Computed values

Formula  Case  Theory  Remark  Result
gaseous Si(SiMe3)F3⁻  doublet, anion of: trifluoro(trimethylsilyl)silane  ωB97X-D3(BJ)  the ion is at best metastable  Si–Si distance 2.422 Å; shortest center-to-ligand Si-F distance 1.653 Å; maximum centre-to-ligand Si–F distance 1.675 Å; smallest F-Si-F angle (at the central atom) 95 degrees; largest F-Si-F angle (at the central atom) 104 degrees; smallest F-Si-Si angle (at the central atom) 97 degrees
CH3NCCH2/NiAl(110) with mixed Al/Ni termination  -  rev-vdW-DF2  -  smallest bond length between C of the adsorbate and Al of the surface 2.22 Å; smallest bond length between C of the adsorbate and Ni of the surface 1.93 Å; smallest bond length between N of the adsorbate and Al of the surface 1.94 Å; smallest bond length between N of the adsorbate and Ni of the surface 2.11 Å; longest intra-adsorbate C-H bond length 1.10 Å; intramolecular C–C bond length of the adsorbed species 1.41 Å